Computed values

compound; space group; system; theory; remark; result
α-quartz SiO2; P3221; Hf on Si's site; r2SCAN with HSE06 band edges + a polaron self-interaction correction; such peaks were too low in GaN; emission peak energy for radiative electron capture in charge state +1 3.32 eV
GeCl4 on unpassivated, bare Ir(111); -; coverage 0.98 per nm², intact; rev-vdW-DF2; "the same calculation in r2SCAN+rVV10 missed its lab check; partly dissociated, with a bond stretched by over 18%; at best metastable, as a reacted form is lower in r2SCAN+rVV10"; E_ads (negative for stable adsorption) -2.20 eV
bare (001) face of TiSi2 in the C54 structure (Strukturbericht notation); -; "reaction [C6H5N]H* + Hf(NMe2)4 → [C6H5N]Hf(NMe2)3* + HNMe2 (Hf(NMe2)4 = tetrakis(dimethylamido)hafnium) at a full inhibitor layer of aniline (bound by aniline → C6H6N* + H*; 4.5 per nm²), less one molecule per cell,, 1.57 nm² cell, gas at 10 Pa"; transition-state theory on rev-vdW-DF2//r2SCAN+rVV10; "not checked against measurements; other bonds change too; the slab has a lower form; with estimated vibrations"; decadic logarithm of the reaction probability per incident molecule at 250 °C -20.5
[In(H3SiO4)(H2O)5]²⁺ + H3SiO4⁻ = [In(H3SiO4)2(H2O)4]⁺ + H2O (aqueous); -; ligand, in any protonation state: silicate; ωB97M-V/C-PCM//B3LYP-D4 with no outer waters; the same calculation in ωB97M-V/SMD missed its lab check; log10 of the stability constant at 25 °C 22.9
AbbA CbA-stacked antiparallel heterobilayer of HfS2 on GaS; -; sites lettered from the bottom, anions in capitals, strained to a common lattice; optB86b-vdW; not checked against measurements; "absolute VBM position (referenced to the vacuum above) -6.289 eV; conduction band minimum relative to the top vacuum level -5.337 eV"
adsorbed CF2 on the Si0.5Ge0.5(100)-2×1 surface with singly H-terminated dimers (one H per dimer atom); -; coverage 0.82 per nm², reacted: its C on 1 Ge and 1 Si, inserted into a surface bond, and in the surface 1 Ge-Si bond opened; rev-vdW-DF2//r2SCAN+rVV10; "not checked against measurements; one random arrangement of the alloy; other products may be lower"; reactive adsorption energy from the gas (negative if exothermic) -2.22 eV
CaRhIn4; Pmma; r2SCAN structure, axes b < c < a; HSE; -; "ρ₀λ product along a (constant mean free path approximation) 41.4 ×10⁻¹⁶ Ω m²; product of bulk resistivity and electron mean free path for current along b, with constant mean free path 19.8 ×10⁻¹⁶ Ω m²; (ρ₀λ)_c, constant mean free path 35.1 ×10⁻¹⁶ Ω m²; resistivity scaling figure of merit ρλ (constant-λ approximation, from orientation-averaged σ) 29.1 ×10⁻¹⁶ Ω m²"
the gas-phase dissociative electron attachment e⁻ + Mo(NtBu)2(OH) → Mo(NtBu)(OH) + NtBu⁻; -; -; ωB97M-V//ωB97X-D3(BJ); not checked against measurements; 0 K thermochemical threshold energy 4.07 eV
a-InGaZnO4; -; "O atom (bonded to 1 In, 1 Ga and 1 Zn; 3.54 Å from the defect) at interstitial H (charge +1; as a hydroxyl; nearest metals Ga at 2.5 Å, Zn at 2.5 Å, Zn at 2.7 Å, Ga at 2.8 Å and Ga at 3.0 Å)"; HSE06 on r2SCAN geometries; "such values missed their lab check; a learned potential made the glass; includes a lasting rearrangement of the glass"; ¹⁷O QCC (C_Q) 5.86 MHz
NH3 over a complete fcc-hollow H adlayer on Co(0001); -; coverage 1.19 per nm², intact; rev-vdW-DF2; not checked against measurements; E_ads (negative for stable adsorption) -0.15 eV
unsupported 6-cation-layer slab model of the rutile (P42/mnm) TiO2 (100) surface; -; 2×2 cell, with 3 HCl taken up on each face per 54 Å² cell; r2SCAN+rVV10; "not checked against measurements; sensitive to the arrangement of H"; "mean bond length of Cl bound to 1 cation (at the face with the lower vacuum level) 2.33 Å; mean Bader charge of Cl bound to 1 cation (at the face with the lower vacuum level) -0.58 e; mean bond distance from Cl to its 2 nearest-neighbor cations at the surface where the vacuum level is lower 2.42 Å; average Bader charge of 2-fold cation-coordinated chlorine at the lower-vacuum-level surface -0.57 e; mean bond distance from O to its 2 nearest-neighbor cations at the surface where the vacuum level is lower 1.83 Å; average Bader charge of 2-fold cation-coordinated oxygen at the lower-vacuum-level surface -1.06 e"
aqueous reaction SiF3-NH2 + F⁻ (Si–N cleavage, SiN_x cluster model); -; 3 further explicit waters, etchant at 1 mol/L, associative path; LC-ωPBE-D3(BJ)/SMD//B3LYP-D4; "this method missed its lab check; the change with temperature is unreliable; rough, as its top isn't a saddle; ωB97M-V's Si-N barriers are far below those from measured etch rates"; log₁₀(k_TST/s⁻¹) per bond (80 °C, [etchant] = 1 M) 4.9